Simulation summary

Task: estimate the DFT (r2SCAN) result for V₅B₂C [I4/mcm, #140].
Answer: E_form -0.63 eV/atom

Q: What does DFT (LDA) give for Mg5Pt3 [I4/mcm] (remark: doubtful: it includes the strain energy of another functional's geometry)?
A: The E_form is -0.69 eV/atom.

Q: What does DFT (LDA) give for Al₂VTi₃N₂ [P3m1, #156] (remark: doubtful: it includes the strain energy of another functional's geometry)?
A: The E_form is -1.35 eV/atom.

Task: estimate the PET-MAD-S 1.6 (machine-learned potential) result for Ti₆N₅ [C2/m, #12].
Answer: E_form -1.93 eV/atom

Q: What does r2SCAN+SOC give for GaPd₂Sc₂ [Immm, #71] (remark: doubtful: it includes the strain energy of another functional's geometry)?
A: The E_form is -0.86 eV/atom.

Task: estimate the SevenNet-l3i5 (machine-learned potential) result for InBi3Te4 [I4/mmm].
Answer: E_form -0.15 eV/atom

Q: What does DFT (r2SCAN) give for Cu₂AuSiS₄ [I4̄2m, #121]?
A: The E_form is -0.43 eV/atom.

Q: What does hybrid DFT (HSE06) give for GaLa₃O [P4/mmm, #123] (remark: doubtful: it includes the strain energy of another functional's geometry)?
A: The E_form is -1.34 eV/atom.

Q: What does hybrid DFT (HSE06) give for Al₃Ga₂As₄Sb [Imm2, #44]?
A: The E_form is -0.48 eV/atom.

Q: What does BEEF-vdW give for MgYPd4SnPb [C2/m] (remark: doubtful: it includes the strain energy of another functional's geometry)?
A: The E_form is -0.64 eV/atom.

Task: estimate the PET-OMAD-S (machine-learned potential) result for Cu₄RuY₅ [P4/mmm, #123].
Answer: E_form -0.26 eV/atom

Q: What does hybrid DFT (HSE06) give for Hf3TiIr2Al16 [I4mm]?
A: The E_form is -0.56 eV/atom.

Q: What does DFT-PBEsol give for CdCs₂GeTe₄ [I4̄2m, #121]?
A: The E_form is -0.59 eV/atom.

Q: What does hybrid DFT (HSE06) give for IrZrGe [Pnma, #62]?
A: The E_form is -1.07 eV/atom.

Q: What does MACE-MPA-0 (machine-learned potential) give for NiPdGe₂ [P2₁/m, #11]?
A: The E_form is -0.37 eV/atom.

Task: estimate the DFT-PBEsol result for BaAgBiTe3 [P21/m].
Answer: E_form -0.71 eV/atom